Computed values

B1 magnesium oxide, magnesium monovacancy (V_Mg), net charge -2 e / HSE06 (partly with r2SCAN force constants) + T-matrix (remark: not checked against measurements; the defect's scattering is probably a little low; a charged defect's resonance can depend on the cell's size; the change in the bonds probably reaches beyond the atoms calculated; a lower structure may have been missed; this charge state may not be the stable one) / lowest resonance frequency of phonon scattering from scattering phase shifts, sharp and broad resonances alike: 7.5 THz